Calculated properties

## monoclinic Ta-Nb-In compound TaNb3In in C2/m
r2SCAN meta-GGA results
⟨V_Bader⟩(Ta): 18.8 Å³
⟨V_Bader⟩(Nb): 17.9 Å³
⟨V_Bader⟩(In): 21.1 Å³

## W3Mn3C in Fd-3m
r2SCAN meta-GGA results
shear modulus G: 143 GPa
elastic modulus: 348 GPa
Poisson's ratio: 0.22
theoretical density: 13.5 g/cm3
modulus of hydrostatic compression: 206 GPa
Ranganathan–Ostoja-Starzewski anisotropy index: 0.01